{"formula": "Fe6HgSi4", "sg": "R-3m, rhombohedral", "xc": "DFT (PBE)", "total magnetic moment per atom [Bohr magnetons per atom]": 0.00}
{"formula": "BaSrCrBiSe6", "sg": "F-43m, cubic", "xc": "DFT (PBEsol)", "total magnetic moment per atom [Bohr magnetons per atom]": 0.24}